DFT-r2SCAN run on Rb2AgLuF6 (space group I4/m) finished: me* (∥ ab) = 0.54 m_e, effective electron mass in the c direction = 0.56 m_e
DFT-r2SCAN run on GdRu2Ge2 (space group I4/mmm) finished: mean Bader atomic volume of gadolinium = 17.5 Å³, mean Bader atomic volume of ruthenium = 18.9 Å³, mean Bader atomic volume of germanium = 16.8 Å³
r²SCAN+U run on NiVAsO6 (space group P-31c) finished: linear pressure coefficient of Eg = -7.3 meV/GPa, theoretical hydrostatic deformation potential of the gap (dE_g/dlnV) = 1.14 eV, theoretical volume deformation potential of the minimum direct band gap = 0.77 eV, relative change in magnetic moment per unit volumetric strain, (dM/M)/(dV/V) = 0.05, modulus of hydrostatic compression = 157 GPa
DFT-r2SCAN run on V4Mo2Al3 (space group C2/m) finished: cell volume per atom = 14.5 A^3/atom
DFT-r2SCAN run on MnRhPt2 (space group P4/mmm) finished: abs(m_spin) on Mn (SOC) = 3.97 μ_B
DFT-r2SCAN run on Ti6Ga2C (space group P4/mmm) finished: interband contribution to ε2 at 3 eV = 16, interband contribution to ε2 at 5 eV = 9.8
DFT-r2SCAN run on BaPt3GeSb (space group Cmcm) finished: 400–700 nm absorption cross section per volume of a sphere in water in the small-particle limit = 16 μm²/μm³, 700–1350 nm absorption cross section per volume of a sphere in water in the small-particle limit = 5.5 μm²/μm³
DFT-r2SCAN run on Ir2VTe6 (space group C2/m) finished: stiffness coefficient c46 = -0.7 GPa
DFT-r2SCAN run on Sr2Au3Sn (space group Imm2) finished: g(EF) = 0.53 per eV per atom
DFT-r2SCAN run on YScTeSe (space group R3m) finished: EFG tensor eigenvalue Vzz for Y = -0.39 ×10²¹ V/m², asymmetry parameter η of the Y EFG tensor = 0.00, EFG tensor eigenvalue Vzz for Sc = -0.19 ×10²¹ V/m², asymmetry parameter η of the Sc EFG tensor = 0.00, unsigned quadrupole coupling constant (QCC) of Sc = 1.01 MHz, highest pure quadrupole resonance frequency of scandium = 0.216 MHz
DFT-r2SCAN run on Hf3Pd12Ag (space group P4/mmm) finished: Drude plasma energy ħΩ_p = 3.71 eV, r.m.s. Fermi speed = 5.74 ×10⁵ m/s, ρ·λ = 22.3 ×10⁻¹⁶ Ω m², plasma frequency along the direction where it is lowest = 2.65 eV, largest intraband plasma frequency = 4.15 eV, resistivity scaling figure of merit ρλ for the best axis = 18.2 ×10⁻¹⁶ Ω m²
r²SCAN+U run on CoGaRhO4 (space group P4122) finished: ΔEf = -1.50 eV per atom
DFT-r2SCAN run on Pd3Ag4 (space group C2/m) finished: ε′(633 nm) = -8.0, imaginary permittivity ε″ at 633 nm = 16
DFT-r2SCAN run on LaIn3 (space group P63/mmc) finished: worst-axis ρ0λ = 26.0 ×10⁻¹⁶ Ω m²
DFT-r2SCAN run on plutonium diselenide (PuSe2) (space group P4/nmm) finished: R at λ = 450 nm = 23 %, R at λ = 550 nm = 37 %, R at λ = 633 nm = 44 %, R at λ = 650 nm = 46 %
r²SCAN+rVV10 run on BaYPdTe3 (space group Cmcm) finished: Drude plasma energy ħΩ_p = 1.97 eV, r.m.s. Fermi speed = 2.94 ×10⁵ m/s, ρ·λ = 38.7 ×10⁻¹⁶ Ω m², plasma frequency along the direction where it is lowest = 1.51 eV, largest intraband plasma frequency = 2.52 eV, resistivity scaling figure of merit ρλ for the best axis = 24.4 ×10⁻¹⁶ Ω m²